DFT results

ZnInGa, (001) film, about 12 Å thick (on the ordered crystal's own axes) by HSE06 (remark: doubtful) => electronic density of states near the Fermi level (within about 0.2 eV) 0.319 states/eV per atom
(10-10) GaAuPd₂Sc₄ surface [R-3m, No. 166], film 6.7 angstroms in thickness by HSE06 => electronic density of states near the Fermi level (within about 0.2 eV) 0.458 states/eV per atom
AuV₆, thin (10-10)-oriented layer, ~10 Å thick ({541} of the parent cubic lattice), outermost V replaced by Mn by BEEF-vdW => electronic density of states near the Fermi level (within about 0.2 eV) 1.158 states/eV per atom
(100) PdFeYSi₂ surface [I-4m2, No. 119], film 9.9 angstroms in thickness by r²SCAN (remark: doubtful) => electronic density of states near the Fermi level (within about 0.2 eV) 0.576 states/eV per atom, DOS spin polarization near EF -6.68 %, maximum local spin moment 2.384 Bohr magnetons
CoPt2 [I41/amd], (001) surface, 5.7 Å film by PBEsol => electronic density of states near the Fermi level (within about 0.2 eV) 1.665 states/eV per atom, DOS spin polarization near EF -57.07 %, maximum local spin moment 2.129 Bohr magnetons
TaHfSe₂Te₂ [P2/m, No. 10] by optB88-vdW => electronic density of states near the Fermi level (within about 0.2 eV) 0.446 states/eV per atom
(110) ZnCoRhTi surface [F-43m, No. 216], film 6.2 angstroms in thickness by r²SCAN+rVV10 => electronic density of states near the Fermi level (within about 0.2 eV) 0.666 states/eV per atom
(110) Ni₅Ti₃ surface [P4/mmm, No. 123], film 10.8 angstroms in thickness by WC => electronic density of states near the Fermi level (within about 0.2 eV) 0.753 states/eV per atom
ScMg₄Se₅ [I4/mmm, No. 139] by rev-vdW-DF2 => electronic density of states near the Fermi level (within about 0.2 eV) 0.256 states/eV per atom
(001) In₂PtCa₈ surface [C2/m, No. 12], film 6.7 angstroms in thickness by PBEsol => electronic density of states near the Fermi level (within about 0.2 eV) 1.132 states/eV per atom
BaPd2InAl [P4/nmm] by PBEsol (remark: doubtful) => electronic density of states near the Fermi level (within about 0.2 eV) 0.598 states/eV per atom
CrW₄V₅ [P4/mmm, No. 123] by HSE06 => electronic density of states near the Fermi level (within about 0.2 eV) 0.719 states/eV per atom